Simulation summary

Sc4SSeTe4 (space group C2/m) by DFT (LDA) -> calculated E$_g$ 0.0 eV
SnSi3O8 (space group R3m) by mBJ -> calculated E$_g$ 5.6 eV
tetragonal silver cobalt oxide (space group #123) by DFT (LDA) (remark: not the ground state) -> calculated E$_g$ 0.0 eV
orthorhombic LiCaCu$_4$ (space group #65), (100) in-plane biaxial strain of +0.5% by DFT-PBE -> calculated E$_g$ 0.0 eV
rhombohedral AlIn$_3$O$_6$ (space group #146) by LAK -> calculated E$_g$ 2.9 eV
trigonal Al$_2$PAs (space group #156), +2.4% shear deformation between [1$\bar{1}$00] and [0001] by HSE06@PBE -> calculated E$_g$ 2.4 eV
AgCuCl2 (space group P3m1), on the lattice of AgCuBr2 by PBE0+D3(BJ)-ATM -> calculated E$_g$ 2.8 eV
monoclinic Pb$_3$Hg$_2$Te$_5$ (space group #12) by DFT-PBEsol -> calculated E$_g$ 0.0 eV
Ga$_2$SeS, freestanding sheet, in-plane strain: +4%, biaxial by HSE06@PBE -> calculated E$_g$ 2.0 eV
hexagonal BeAl (space group #187), at 8 GPa by DFT-PBEsol -> calculated E$_g$ 0.0 eV
Al₂GaInSb₄ (space group Pmm2) by HSE06@PBE -> calculated E$_g$ 1.1 eV
trigonal Mg$_3$PSb (space group #156), at 6 GPa by GW (G0W0@LDA) -> calculated E$_g$ 1.1 eV